Compound & Symmetry & Case & Method & Total magnetic moment per cell [Bohr magnetons] & Largest atomic spin magnetic moment [Bohr magnetons] \\
\hline
Li2CdGeS4 & Pmn21 & neutral Cd vacancy, 32-atom cell & r2SCAN+D3(BJ)-ATM & 2 & 0.476 \\
K2RuBr6 & C2/m & neutral V_{K} center, calculated in a cell of 36 atoms & r²SCAN & 9 & 1.648 \\